Calculated properties

Task: estimate the r2SCAN result for Li4Al4Ti2Nb4WO25 [P1].
Answer: bulk modulus 170 GPa

Task: estimate the r2SCAN+rVV10 result for BiWO4F [P21/c].
Answer: bulk modulus 76 GPa

Task: estimate the r2SCAN result for ScTa2N3 [R-3m].
Answer: bulk modulus 315 GPa

Q: What does r2SCAN+U give for FeV3O8 [Amm2]?
A: The bulk modulus is 165 GPa.

Q: What does r2SCAN+U give for RaNiO3 [R-3m]?
A: The bulk modulus is 101 GPa.

Q: What does r2SCAN+rVV10 give for ordered In0.4Al0.6Sb [C2221]?
A: The bulk modulus is 53 GPa.

Q: What does r2SCAN give for AlHf6N4 [P63/mmc]?
A: The bulk modulus is 205 GPa.

Q: What does r2SCAN+U give for Cr5O12 [R-3]?
A: The bulk modulus is 29 GPa.

Q: What does r2SCAN give for Hf3Ta7C6 [R-3m]?
A: The bulk modulus is 254 GPa.

Q: What does r2SCAN give for In2Sn5Ir4Te6 [P1]?
A: The bulk modulus is 86 GPa.

Q: What does r2SCAN give for Nb5BeSi2 [I4/mcm]?
A: The bulk modulus is 189 GPa.

Q: What does r2SCAN give for Lu3TaO7 [C2221]?
A: The bulk modulus is 160 GPa.

Task: estimate the r2SCAN result for V3W6Mo2 [C2/m].
Answer: bulk modulus 279 GPa

Q: What does r2SCAN+U give for CuPt3O4 [Cmmm]?
A: The bulk modulus is 191 GPa.

Task: estimate the r2SCAN result for Lu2PdSi3 [C2221].
Answer: bulk modulus 118 GPa

Task: estimate the r2SCAN+U result for Sr2Y4Cu2Fe2O13 [C2/c].
Answer: bulk modulus 139 GPa

Task: estimate the r2SCAN result for Cs2VSe3 [C2/m].
Answer: bulk modulus 15 GPa

Task: estimate the r2SCAN+U+rVV10 result for Cu2SiC2O2F6 [P-3].
Answer: bulk modulus 8 GPa

Task: estimate the r2SCAN+U result for Pb2TiVO6 [I4mm].
Answer: bulk modulus 70 GPa

Q: What does r2SCAN give for HfGeAs [P4/nmm]?
A: The bulk modulus is 122 GPa.

Q: What does r2SCAN give for alpha-Zr [P63/mmc]?
A: The bulk modulus is 95 GPa.
In experiments on it, the bulk modulus is 89.8 GPa.

Task: estimate the r2SCAN result for Ni2HfS4 [I41/a].
Answer: bulk modulus 125 GPa

Q: What does r2SCAN give for RuIrBe2GaGe [P4mm]?
A: The bulk modulus is 201 GPa.

Q: What does PBEsol give for LiSr3CeMgCd4As7 [R3m]?
A: The bulk modulus is 54 GPa.